Relaxed structures from a DFT study of SiMe3Cl adsorbed on GaAs(110), with one OH on each top Ga and one H on each top As

They can include metastable forms and reference structures, such as a clean host or a free molecule. Learned potentials proposed many of the starting structures, and made any amorphous part.

A slab (As30C3ClGa30H33O12Si), relaxed in r2SCAN+rVV10 with the first 42 atoms held:
110
Lattice="11.9803 0 0 0 11.2952 0 0 0 33" pbc="T T F"
H 0.693 4.458 5.005
H 4.683 4.457 5.003
H 8.671 4.458 5
H 0.688 10.106 5.002
H 4.677 10.106 5
H 8.676 10.107 5.001
O 3.862 4.509 5.504
O 7.853 4.507 5.505
O 11.853 4.505 5.507
O 3.858 10.156 5.505
O 7.857 10.155 5.505
O 11.848 10.156 5.504
H 2.028 2.266 5.864
H 6.022 2.264 5.863
H 10.014 2.266 5.864
H 2.027 7.912 5.863
H 6.022 7.912 5.863
H 10.016 7.911 5.863
Ga 0.007 5.607 6.942
Ga 4 5.609 6.94
Ga 7.993 5.608 6.941
Ga 0.006 11.257 6.94
Ga 3.999 11.257 6.94
Ga 7.994 11.256 6.94
As 2.003 1.36 7.065
As 5.997 1.359 7.064
As 9.991 1.36 7.066
As 2.004 7.007 7.065
As 5.997 7.007 7.065
As 9.991 7.006 7.065
Ga 1.995 2.848 9.015
Ga 5.989 2.847 9.014
Ga 9.982 2.848 9.015
As 0 4.254 8.992
As 3.993 4.253 8.988
As 7.986 4.253 8.988
Ga 1.995 8.495 9.015
Ga 5.989 8.495 9.014
Ga 9.983 8.493 9.014
As -0.001 9.901 8.988
As 3.993 9.901 8.988
As 7.987 9.9 8.988
Ga 0.003 0.007 10.988
Ga 7.977 0.003 10.989
As 2.002 1.409 10.978
As 5.986 1.416 10.993
As 9.981 1.412 10.995
Ga 7.985 5.642 10.999
Ga 3.997 5.66 10.983
Ga 11.972 5.655 10.996
As 1.994 7.066 11.001
As 5.994 7.067 10.999
As 9.977 7.069 10.99
Ga 3.998 11.282 11.005
Ga 1.993 2.862 12.93
Ga 9.982 8.538 12.94
Ga 5.991 2.838 12.979
Ga 9.975 2.827 12.986
As 3.998 4.247 12.968
As 7.988 4.247 13.008
As 11.967 4.248 12.995
Ga 1.993 8.489 12.99
Ga 5.997 8.462 13.007
As 0.009 9.916 12.996
As 4.001 9.886 13.023
As 7.969 9.908 12.995
As 9.979 1.334 14.947
As 1.99 1.397 14.87
As 5.981 1.369 14.944
As 1.995 6.979 14.94
As 9.991 7.068 14.87
Ga 3.982 5.551 15.026
Ga 11.943 5.616 15.027
As 6.004 6.944 14.955
Ga 3.966 11.287 15.048
Ga 8.052 5.6 15.066
Ga 7.967 11.248 15.051
Ga 0.021 11.268 15.051
H 2.015 2.346 16.033
H 9.977 2.249 16.14
H 5.989 2.292 16.132
H 2.022 7.882 16.144
H 10.024 7.953 16.087
H 6.014 7.859 16.152
O 3.929 4.301 16.337
O 11.649 4.496 16.431
O 8.241 4.506 16.493
O 7.797 10.115 16.462
O 0.059 10.192 16.513
O 3.706 10.234 16.512
H 9.169 4.493 16.763
H 0.968 10.056 16.805
H 4.534 9.987 16.936
H 8.575 10.102 17.027
H 3.601 4.637 17.179
H 0.235 4.674 17.193
H 0.191 2.323 17.493
H 3.623 2.299 17.653
H 0.264 0.825 18.431
H 3.325 0.76 18.47
C 0.28 1.917 18.502
C 3.398 1.841 18.619
H 11.378 2.238 19.06
Cl 1.876 4.61 19.072
H 4.242 2.042 19.284
Si 1.825 2.507 19.344
C 1.744 2.234 21.18
H 1.716 1.162 21.393
H 0.848 2.686 21.609
H 2.615 2.654 21.684

A slab (As30C3ClGa30H33O12Si), relaxed in r2SCAN+rVV10 with the first 42 atoms held:
110
Lattice="11.9803 0 0 0 11.2952 0 0 0 33" pbc="T T F"
H 0.693 4.458 5.005
H 4.683 4.457 5.003
H 8.671 4.458 5
H 0.688 10.106 5.002
H 4.677 10.106 5
H 8.676 10.107 5.001
O 3.862 4.509 5.504
O 7.853 4.507 5.505
O 11.853 4.505 5.507
O 3.858 10.156 5.505
O 7.857 10.155 5.505
O 11.848 10.156 5.504
H 2.028 2.266 5.864
H 6.022 2.264 5.863
H 10.014 2.266 5.864
H 2.027 7.912 5.863
H 6.022 7.912 5.863
H 10.016 7.911 5.863
Ga 0.007 5.607 6.942
Ga 4 5.609 6.94
Ga 7.993 5.608 6.941
Ga 0.006 11.257 6.94
Ga 3.999 11.257 6.94
Ga 7.994 11.256 6.94
As 2.003 1.36 7.065
As 5.997 1.359 7.064
As 9.991 1.36 7.066
As 2.004 7.007 7.065
As 5.997 7.007 7.065
As 9.991 7.006 7.065
Ga 1.995 2.848 9.015
Ga 5.989 2.847 9.014
Ga 9.982 2.848 9.015
As 0 4.254 8.992
As 3.993 4.253 8.988
As 7.986 4.253 8.988
Ga 1.995 8.495 9.015
Ga 5.989 8.495 9.014
Ga 9.983 8.493 9.014
As -0.001 9.901 8.988
As 3.993 9.901 8.988
As 7.987 9.9 8.988
Ga 3.985 0.007 10.989
Ga 7.992 0.009 10.986
As 1.992 1.418 10.998
As 5.989 1.415 10.992
As 9.989 1.417 10.989
Ga 3.99 5.639 11
Ga 0.002 5.652 10.994
Ga 7.982 5.654 10.99
As 1.999 7.06 10.988
As 5.984 7.066 10.99
As 9.982 7.063 10.996
Ga 0.003 11.287 11.002
Ga 5.992 8.54 12.936
Ga 1.989 2.818 13.002
Ga 5.99 2.839 12.976
Ga 9.977 2.867 12.95
As 0.005 4.246 12.992
As 3.988 4.235 13.007
As 7.978 4.262 12.996
Ga 2.006 8.47 12.976
Ga 9.978 8.488 12.982
As 0.006 9.882 13.009
As 3.98 9.911 12.994
As 7.999 9.919 12.991
As 5.988 1.348 14.927
As 9.974 1.394 14.892
As 2.009 6.967 14.923
As 9.98 6.996 14.934
As 5.992 7.072 14.872
As 1.975 1.326 14.963
Ga 4.046 5.615 15.037
Ga 7.946 5.642 15.032
Ga 11.971 5.575 15.041
Ga 8 11.267 15.049
Ga 3.99 11.245 15.06
Ga 11.926 11.248 15.054
H 6.001 2.26 16.124
H 10.035 2.295 16.096
H 2.045 7.905 16.099
H 9.998 7.914 16.127
H 6.016 7.95 16.093
H 1.974 2.249 16.152
O 11.876 4.342 16.371
O 4.167 4.578 16.521
O 7.6 4.607 16.489
O 3.921 10.127 16.489
O 7.959 10.189 16.504
O 11.53 10.225 16.5
H 5.091 4.51 16.796
H 8.392 4.259 16.911
H 0.286 9.74 16.886
H 4.774 10.055 16.929
H 8.845 10.08 16.871
H 11.979 4.766 17.23
H 3.728 6.936 17.825
H 2.287 4.42 18.208
Cl 0.25 7.145 18.351
H 3.241 8.453 18.602
C 3.422 7.389 18.77
C 2.048 4.676 19.242
H 1.125 4.173 19.537
Si 1.937 6.514 19.457
H 4.259 7.289 19.466
H 2.857 4.281 19.864
C 1.583 7.01 21.213
H 1.473 8.092 21.301
H 0.667 6.545 21.578
H 2.405 6.699 21.864

A slab (As30C3ClGa30H33O12Si), relaxed in r2SCAN+rVV10 with the first 42 atoms held:
110
Lattice="11.9803 0 0 0 11.2952 0 0 0 33" pbc="T T F"
H 0.693 4.458 5.005
H 4.683 4.457 5.003
H 8.671 4.458 5
H 0.688 10.106 5.002
H 4.677 10.106 5
H 8.676 10.107 5.001
O 3.862 4.509 5.504
O 7.853 4.507 5.505
O 11.853 4.505 5.507
O 3.858 10.156 5.505
O 7.857 10.155 5.505
O 11.848 10.156 5.504
H 2.028 2.266 5.864
H 6.022 2.264 5.863
H 10.014 2.266 5.864
H 2.027 7.912 5.863
H 6.022 7.912 5.863
H 10.016 7.911 5.863
Ga 0.007 5.607 6.942
Ga 4 5.609 6.94
Ga 7.993 5.608 6.941
Ga 0.006 11.257 6.94
Ga 3.999 11.257 6.94
Ga 7.994 11.256 6.94
As 2.003 1.36 7.065
As 5.997 1.359 7.064
As 9.991 1.36 7.066
As 2.004 7.007 7.065
As 5.997 7.007 7.065
As 9.991 7.006 7.065
Ga 1.995 2.848 9.015
Ga 5.989 2.847 9.014
Ga 9.982 2.848 9.015
As 0 4.254 8.992
As 3.993 4.253 8.988
As 7.986 4.253 8.988
Ga 1.995 8.495 9.015
Ga 5.989 8.495 9.014
Ga 9.983 8.493 9.014
As -0.001 9.901 8.988
As 3.993 9.901 8.988
As 7.987 9.9 8.988
Ga 3.987 0.007 10.989
Ga 7.99 0.007 10.989
As 1.993 1.419 11.001
As 5.989 1.415 10.992
As 9.989 1.416 10.988
Ga 3.99 5.636 11.003
Ga 0.002 5.65 10.995
Ga 7.98 5.657 10.987
As 2 7.057 10.982
As 5.982 7.066 10.991
As 9.983 7.063 10.995
Ga 0.004 11.289 11.003
Ga 9.976 2.875 12.943
Ga 5.995 8.529 12.946
Ga 1.99 2.812 13.012
Ga 5.989 2.842 12.973
As 0.008 4.247 12.996
As 3.986 4.237 13.015
As 7.976 4.264 12.989
Ga 2.008 8.47 12.963
Ga 9.977 8.489 12.979
As 0.006 9.88 13.011
As 3.984 9.906 12.99
As 7.997 9.919 12.998
As 5.993 1.355 14.924
As 9.973 1.413 14.886
As 2.019 6.969 14.905
As 9.984 6.995 14.929
As 5.999 7.059 14.885
As 1.973 1.309 14.973
Ga 0.002 5.583 15.042
Ga 7.959 5.632 15.031
Ga 4.003 11.244 15.048
Ga 4.048 5.607 15.058
Ga 11.906 11.246 15.055
Ga 8.007 11.277 15.053
H 5.995 2.266 16.121
H 10.034 2.31 16.092
H 2.033 7.922 16.067
H 6.031 7.946 16.099
H 9.985 7.909 16.125
H 1.984 2.235 16.159
O 11.897 4.378 16.396
O 4.141 4.534 16.515
O 7.659 4.581 16.485
O 4.003 10.111 16.475
O 7.989 10.21 16.515
O 11.443 10.265 16.512
H 5.05 4.503 16.841
H 0.083 9.586 16.8
H 8.467 4.313 16.933
H 4.843 10.144 16.946
H 8.888 10.099 16.851
H 0.195 4.771 17.232
H 3.731 7.889 17.69
Cl 0.315 7.339 18.31
H 2.154 10.225 18.293
H 3.443 6.289 18.401
C 3.515 7.356 18.62
H 4.367 7.508 19.291
C 1.919 9.89 19.307
Si 1.982 8.04 19.409
H 0.943 10.284 19.594
H 2.672 10.324 19.972
C 1.729 7.402 21.135
H 1.713 6.311 21.152
H 0.79 7.762 21.557
H 2.543 7.737 21.783

A slab (As30C3ClGa30H33O12Si), relaxed in r2SCAN+rVV10 with the first 42 atoms held:
110
Lattice="11.9803 0 0 0 11.2952 0 0 0 33" pbc="T T F"
H 0.693 4.458 5.005
H 4.683 4.457 5.003
H 8.671 4.458 5
H 0.688 10.106 5.002
H 4.677 10.106 5
H 8.676 10.107 5.001
O 3.862 4.509 5.504
O 7.853 4.507 5.505
O 11.853 4.505 5.507
O 3.858 10.156 5.505
O 7.857 10.155 5.505
O 11.848 10.156 5.504
H 2.028 2.266 5.864
H 6.022 2.264 5.863
H 10.014 2.266 5.864
H 2.027 7.912 5.863
H 6.022 7.912 5.863
H 10.016 7.911 5.863
Ga 0.007 5.607 6.942
Ga 4 5.609 6.94
Ga 7.993 5.608 6.941
Ga 0.006 11.257 6.94
Ga 3.999 11.257 6.94
Ga 7.994 11.256 6.94
As 2.003 1.36 7.065
As 5.997 1.359 7.064
As 9.991 1.36 7.066
As 2.004 7.007 7.065
As 5.997 7.007 7.065
As 9.991 7.006 7.065
Ga 1.995 2.848 9.015
Ga 5.989 2.847 9.014
Ga 9.982 2.848 9.015
As 0 4.254 8.992
As 3.993 4.253 8.988
As 7.986 4.253 8.988
Ga 1.995 8.495 9.015
Ga 5.989 8.495 9.014
Ga 9.983 8.493 9.014
As -0.001 9.901 8.988
As 3.993 9.901 8.988
As 7.987 9.9 8.988
Ga 4.002 0.031 10.97
As 1.973 1.392 10.979
As 6.002 1.423 10.995
As 9.997 1.396 10.963
Ga 3.986 5.649 10.999
Ga 0.001 5.67 10.974
Ga 7.99 5.661 10.992
As 1.991 7.079 10.995
As 5.986 7.056 10.991
As 9.99 7.078 11.017
Ga 7.993 11.289 11.001
Ga 11.965 11.216 11.061
Ga 9.979 2.833 12.913
Ga 1.868 8.666 12.859
As 3.986 9.886 12.927
Ga 2.002 2.807 12.956
Ga 5.994 2.809 13.006
As 0.011 4.225 12.969
As 3.995 4.234 13.016
As 7.981 4.239 12.99
Ga 5.987 8.483 12.965
Ga 10.115 8.556 12.98
As 8.013 9.846 12.981
As 11.959 10.122 13.225
As 2.007 7.182 14.782
As 5.978 1.254 14.926
Ga 0.117 5.691 14.903
As 6.001 7.008 14.944
As 10.021 6.968 14.942
As 2.053 1.454 15.024
As 9.856 1.523 14.96
Ga 7.995 5.576 15.028
Ga 3.927 5.72 14.97
Ga 3.936 11.147 14.989
Ga 8.034 11.175 15.019
H 9.283 2.608 15.845
H 2.628 2.514 15.938
H 1.965 7.998 16.044
H 6.012 2.154 16.138
H 5.986 7.937 16.128
Ga 11.908 1.107 16.187
H 10.066 7.832 16.175
O 3.916 9.894 16.298
O 7.925 4.418 16.441
O 0.701 4.694 16.467
O 3.38 4.833 16.505
O 8.137 10.076 16.456
H 1.697 4.688 16.565
H 0.327 3.793 16.825
H 4.021 4.241 16.91
H 8.995 10.16 16.888
H 3.723 10.243 17.172
H 7.938 4.873 17.289
Cl 11.797 10.488 17.26
O 11.866 2.516 17.408
H 8.715 2.309 18.061
H 10.258 4.932 18.289
H 9.467 0.764 18.488
C 9.384 1.816 18.77
Si 11.047 2.659 18.852
C 10.796 4.487 19.132
H 11.741 5.024 19.236
H 8.907 1.848 19.754
H 0.259 0.843 20.023
H 10.209 4.664 20.037
C 0.105 1.909 20.204
H 1.086 2.388 20.256
H 11.607 2.02 21.18
